{"formula": "interstitial H near the interface of SiO2 on relaxed Si0.25Ge0.75(001)", "case": "0.6 Å into the Si0.25Ge0.75 from interface 2, bonded to 2 Si at charge +1, bonded to 1 Si at charge -1", "xc": "HISS", "remark": "one site in one model; a metastable level in HSE06; its rebonding leaves an atom further out short of a bond; the same calculation in HSE06 missed its lab check", "(+1/0) charge transition level above the VBM of Si0.25Ge0.75 [eV]": 0.65, "(0/-1) charge transition level above the VBM of Si0.25Ge0.75 [eV]": 0.23}